In₃AlN₂P₂ (Cm, no. 8) | GGA-PBEsol (remark: doubtful: it relaxed to a cell whose proportions differ from the given one's by over 8%) | density of states within about 0.4 eV of the Fermi level 0.089 states/eV per atom
Mg₄Pt₂InAl (P6̄m2, no. 187), Cd replacing In (Cd_In), 1 in 4 | HSE06 | density of states within about 0.4 eV of the Fermi level 0.282 states/eV per atom
Ca₂AgTeO₆ (P1, no. 1), neutral O vacancy (V_O) (site 2 of 6), 30-atom cell | HSE06 | density of states within about 0.4 eV of the Fermi level 0.102 states/eV per atom
TaW₂MoS₈ (P1, no. 1), neutral S vacancy (V_S) (site 6 of 8), 24-atom cell | r²SCAN+SOC (remark: doubtful: the average over energy may be far from the value at the Fermi level itself, and can even change the other way) | density of states within about 0.4 eV of the Fermi level 0.133 states/eV per atom
TaCr2 (Fd-3m), Ir substituting for Cr, 1 in 16 | HSEsol | density of states within about 0.4 eV of the Fermi level 0.716 states/eV per atom
Pt5AlSn (P4/mmm) | GGA-PBEsol | density of states within about 0.4 eV of the Fermi level 0.512 states/eV per atom
Ni₇PdCu₄Sn₄ (Pmmm, no. 47) | r²SCAN+rVV10 | density of states within about 0.4 eV of the Fermi level 0.532 states/eV per atom | energy of mixing from Pd2CuSn and Ni2CuSn in the Pmmm structure 14.24 meV/atom
Mg3Cu8Zn (Cm), Pt substituting for Cu (site 3 of 4), 1 in 24 | GGA-PBEsol | density of states within about 0.4 eV of the Fermi level 0.366 states/eV per atom
Hf3TaAl2C2 (P3m1), neutral Hf vacancy (site 1 of 3), 32-atom cell | HSE06 | density of states within about 0.4 eV of the Fermi level 0.264 states/eV per atom
TiMoCo₆ (P4/mmm, no. 123), neutral Ti antisite on the Co site (Ti_Co) (next to 8 Co and 4 Ti), 32-atom cell | GGA-PBEsol | density of states within about 0.4 eV of the Fermi level 0.976 states/eV per atom
ZrNbN₂ (P6₃mc, no. 186) | BEEF-vdW | density of states within about 0.4 eV of the Fermi level 0.389 states/eV per atom
Sr₄Mn₃ReSi₄ (I4̄2m, no. 121) | N12 | density of states within about 0.4 eV of the Fermi level 0.742 states/eV per atom | spin polarisation near the Fermi level -8.83 % | largest spin moment on one atom 2.073 μB
MgCu₃Zn₉ (P1̄, no. 2) | HSE06 | density of states within about 0.4 eV of the Fermi level 0.237 states/eV per atom
SbTe₅ (P2/m, no. 10), neutral Te antisite on the Sb site (Te_Sb), 48-atom cell | GGA-PBEsol | density of states within about 0.4 eV of the Fermi level 0.465 states/eV per atom
La₂Cu₄GeSbP₂ (I2₁2₁2₁, no. 24) | GGA-PBEsol | density of states within about 0.4 eV of the Fermi level 0.232 states/eV per atom | energy of mixing from La2Cu4GeSb3 and La2Cu4GeP3 in the P-4m2 structure 2.292 meV/atom
WPt₆Cu (P4/mmm, no. 123), Pd replacing Pt (Pd_Pt) (next to 4 Cu and 8 Pt), 1 in 24 | r²SCAN+rVV10 | density of states within about 0.4 eV of the Fermi level 0.658 states/eV per atom